DFT results

Task: estimate the GFN1-xTB (tight binding) result for Ti6N (space group P-31m, #162).
Answer: modulus of rigidity (Hill average) 63.64 GPa, VRH Young's modulus 169.9 GPa, C11 262.2 GPa, C12 133.2 GPa, C13 122.2 GPa and C33 264.5 GPa

Task: estimate the MACE-MPA-0 (machine-learned potential) result for ZnCdPb2P3As (space group P1, #1).
Answer: modulus of rigidity (Hill average) 16.18 GPa, VRH Young's modulus 44.03 GPa, νH 0.361, polycrystalline P-wave velocity 3.561 km s⁻¹, speed of sound (shear waves, polycrystal) 1.662 km s⁻¹ and elastic-constant Debye temperature TD 185.8 K

Q: What does r2SCAN give for K2PdF3Br (space group Amm2, #38)?
A: The modulus of rigidity (Hill average) is 11.01 GPa, the VRH Young's modulus is 28.78 GPa, the νH is 0.307, the polycrystalline P-wave velocity is 3.231 km s⁻¹ and the speed of sound (shear waves, polycrystal) is 1.705 km s⁻¹.

Q: What does PET-OMAD-S (machine-learned potential) give for V4ZnGeC2 (space group P-6m2, #187)?
A: The modulus of rigidity (Hill average) is 95.55 GPa, the VRH Young's modulus is 240.5 GPa, the C11 is 286.8 GPa, the C12 is 102.6 GPa, the C13 is 116.4 GPa and the C33 is 251.5 GPa.

Task: estimate the SevenNet-0 (machine-learned potential) result for CoIrPt8 (space group P4/m, #83).
Answer: modulus of rigidity (Hill average) 47.06 GPa, VRH Young's modulus 132.2 GPa, maximum phonon frequency at Γ (simulation cell) 144.4 cm-1, alloy formation enthalpy from the I4/m parent compounds CoPt4 and IrPt4 8.231 meV/atom, νH 0.404 and polycrystalline P-wave velocity 3.852 km s⁻¹

Task: estimate the PET-MAD-S 1.6 (machine-learned potential) result for Zr2PdP3 (space group P-4m2, #115).
Answer: modulus of rigidity (Hill average) 30.40 GPa, VRH Young's modulus 84.35 GPa, C11 194.3 GPa, C12 91.03 GPa, C13 91.41 GPa and C33 188.6 GPa

Q: What does PBEsol give for AlVO4 (space group F-43m)?
A: The modulus of rigidity (Hill average) is 22.99 GPa, the VRH Young's modulus is 64.02 GPa, the C11 is 118.2 GPa, the C12 is 89.71 GPa and the C44 is 31.71 GPa.

Task: estimate the N12 result for ZnCdHg2SeTe3 (space group Pmm2, #25).
Answer: modulus of rigidity (Hill average) 16.31 GPa, VRH Young's modulus 43.22 GPa, maximum phonon frequency at Γ (simulation cell) 173.7 cm-1, alloy formation enthalpy from the Pmm2 parent compounds Cd2Hg2SeTe3 and Zn2Hg2SeTe3 7.349 meV/atom, νH 0.325 and polycrystalline P-wave velocity 3.037 km s⁻¹

Q: What does r2SCAN give for Na6O2S (space group P-31m, #162)?
A: The modulus of rigidity (Hill average) is 15.49 GPa, the VRH Young's modulus is 39.59 GPa, the C11 is 56.97 GPa, the C12 is 23.28 GPa, the C13 is 21.85 GPa and the C33 is 31.98 GPa.

Q: What does MACE-MPA-0 (machine-learned potential) give for NbMo (space group C2/m)?
A: The modulus of rigidity (Hill average) is 71.86 GPa, the VRH Young's modulus is 196.5 GPa, the νH is 0.367, the polycrystalline P-wave velocity is 6.065 km s⁻¹, the speed of sound (shear waves, polycrystal) is 2.776 km s⁻¹ and the elastic-constant Debye temperature TD is 363.6 K.
When Nb0.5Mo0.5 (alloy, bcc, Im-3m) is measured, the Debye temperature is 380 K (calorimetric).

Q: What does rev-vdW-DF2 give for LiSnP (space group P3m1, #156)?
A: The modulus of rigidity (Hill average) is 14.50 GPa, the VRH Young's modulus is 37.30 GPa, the C11 is 82.34 GPa, the C12 is 23.15 GPa and the C13 is 11.33 GPa.

Q: What does SevenNet-0 (machine-learned potential) give for Mg2Zr3O8 (space group C2/m, #12)?
A: The modulus of rigidity (Hill average) is 36.17 GPa, the VRH Young's modulus is 97.80 GPa, the νH is 0.352, the polycrystalline P-wave velocity is 6.064 km s⁻¹, the speed of sound (shear waves, polycrystal) is 2.900 km s⁻¹ and the elastic-constant Debye temperature TD is 409.1 K.